Simulation summary

formula; case; functional; remark; result
iodine–tantalum neutral-atom pair in isolation; lowest-lying state found, unrestricted orbitals; scalar-relativistic r2SCAN; -; "number of unpaired electrons (n_α − n_β) at r = 0.4 Å 2; number of unpaired electrons (n_α − n_β) at r = 0.5 Å 2; number of unpaired electrons (n_α − n_β) at r = 0.6 Å 0.00; number of unpaired electrons (n_α − n_β) at r = 0.7 Å 0.00; number of unpaired electrons (n_α − n_β) at r = 0.8 Å 0.00; number of unpaired electrons (n_α − n_β) at r = 0.9 Å 0.00"
SrHfO3 perovskite; (001) epilayer, +3% equibiaxial strain, Pnma, pseudocubic axes chosen so that a ≤ b; LDA; "the same calculation in r2SCAN+rVV10 missed its lab check; r2SCAN+rVV10 missed a lab check of how strain shifts anatase's soft mode"; "frequency of the soft mode polarized along a 103 cm^-1; soft-mode frequency along the b axis 103 cm^-1; frequency of the c-polarised soft phonon 116 cm^-1; fraction of the a-axis ionic permittivity due to the soft mode 0.41; b-axis soft-mode contribution normalized to the b-axis ionic dielectric constant 0.41; soft-mode fraction of the ionic dielectric constant along c 0.35"
a single W adatom on Ru(0001) with a quarter monolayer of Cl; -; transition-state theory on PBEsol; "not checked against measurements; the adatom is metastable, as it's lower once it enters or rearranges the surface; it has partly or wholly broken a bond of the surface; the added element's arrangement is assumed; the prefactor is assumed, and may be tenfold off"; "single-path hopping rate in the most favourable direction at 25 °C 2.1e-05 s⁻¹; single-path hopping rate in the most favourable direction at 100 °C 0.084 s⁻¹; single-path hopping rate in the most favourable direction at 250 °C 1200 s⁻¹; single-path hopping rate in the most favourable direction at 400 °C 250000 s⁻¹"
loss of one H atom from adsorbed CHC to the surface, forming C2* and H*, on Si-terminated CoSi2(111); -; rev-vdW-DF2; -; "C–H distance in the transition state, breaking bond 1.36 Å; ν‡ (magnitude of the imaginary frequency, fixed slab) 1010 cm^-1; net QTAIM charge on the adsorbate in the transition state -1.63 e; ΔE_ZPE‡ for the forward reaction -0.16 eV"
dissociative electron ionisation of an isolated WF2Cl molecule giving neutral WFCl, F⁺ and 2 outgoing electrons; -; ωB97M-V//ωB97X-D3(BJ); "not checked against measurements; a ground state's spin is unsure"; thermodynamic threshold (T = 0 K) 22.79 eV
gaseous Au(NH3); name: amminegold; ωB97M-V//ωB97X-D3(BJ); "not checked against measurements; unsure, as CCSD(T) disagrees"; "adiabatic electron affinity (anion is a weakly bound complex of fragments) 1.70 eV; VDE (fragmented anion, loosely held together) 2.13 eV"
amorphous InGaZnO4 of low density (5.24 g/cm³); O atom (bonded to 1 In and 2 Ga at 1.81 to 2.10 Å), defect-free, quenched sample 7; HSE06 on r2SCAN geometries; "such values missed their lab check; a learned potential made the glass"; ¹⁷O quadrupolar coupling constant C_Q 4.78 MHz
gaseous PtClF5; -; ωB97M-V//ωB97X-D3(BJ); "the singlet is spin-contaminated, so the true gap may be twice this; strong spin-orbit coupling is left out"; singlet–triplet gap (E_S − E_T) 7.4 kJ/mol
amorphous In-Ga mixed oxide with a molar In-to-Ga ratio of 1:1; "O atom (bonded to 1 In and 2 Ga; 3.19 Å from the defect) at an O vacancy holding one H (charge -1; as H on metal; the missing O was bonded to 2 In and 1 Ga; nearest metals Ga at 1.7 Å, In at 2.3 Å, In at 2.4 Å, Ga at 3.1 Å and In at 3.2 Å)"; r2SCAN; "such values missed their lab check; a learned potential made the glass; metals trap two of the electrons, and in HSE06 such forms are almost never as stable as charge +1"; "¹⁷O quadrupolar coupling constant C_Q 4.32 MHz; η (EFG) 0.56"
N2O adsorbed on Si(100)-(2×1), with one NH2 and one H on each dimer, and every NH2 on the same side of the row; coverage 0.85 per nm², reacted: split into N2 (unbound) and O (on Si), 1 N-O bond opened; rev-vdW-DF2//r2SCAN+rVV10; "not checked against measurements; other products may be lower"; energy change on reactive adsorption of the gas-phase molecule (negative if exothermic) -4.59 eV
reaction Al(Me-amd)Cl2* → Al(Me-amd)Cl* + Cl* on Al-terminated RuAl(100); Me-amd: N,N'-dimethylacetamidinate; optB88-vdW//rev-vdW-DF2; this method puts whole depositions too far uphill; ΔE_r (each adsorbed species calculated separately) 0.22 eV
AbC/AcB structure of antiparallel (AP) bilayer HfSe2; strain: -2% biaxial, stacking order: bottom → top, anions: uppercase; HSE06 on r2SCAN+rVV10 geometries; not checked against measurements; average electrostatic potential at the top-layer atoms relative to the bottom-layer atoms 52.6 mV